Calculated properties

Within DFT-PBE, Cs4MnAs2Cl12 (No. 166) (remark: doubtful: it includes the strain energy of another functional's geometry) is found to have a ΔHf of -1.40 eV/atom. TiTaMo2 (No. 123) was studied in DFT-r2SCAN, where its ΔHf equals -0.09 eV/atom. Within DFT-PBE, CaPbHf2O6 (No. 38) (remark: doubtful: it includes the strain energy of another functional's geometry) is found to have a ΔHf of -2.88 eV/atom. Within DFT-PBEsol, Ga5AlAs6 (No. 8) is found to have a ΔHf of -0.32 eV/atom.